Calculated properties

orthorhombic CoNi3Cu2Sn2 intermetallic (Fmmm), pressurized to 1.5 GPa / r²SCAN / longest distance from Ni to its first shell of neighbours: 2.688 Å / change in volume: -0.845 %
NiTi (P21/m), -1% uniaxial strain along [100] / GGA-PBEsol / longest distance from Ni to its first shell of neighbours: 2.855 Å / mean transverse strain: 0.320 %